Simulation summary

Formula & Case & Theory & Remark & Mean O 1s ΔBE (initial state, same atoms, defective minus defect-free) [eV] \\
\hline
a-InGaZnO4 model prepared by cooling at 270 K/ps & 14 O atoms (those within 4 Å of the defect) at an O vacancy holding one H (charge +1; as H on metal; the missing O was bonded to 2 In and 2 Zn; nearest metals Zn at 2.0 Å, Zn at 2.0 Å, In at 2.1 Å, Zn at 3.2 Å and Ga at 3.3 Å) & DFT-r2SCAN & not checked against measurements; a learned potential made the glass; includes a lasting rearrangement of the glass; without the cell's charged background, about 0.2 eV higher per unit of positive charge & -0.02 \\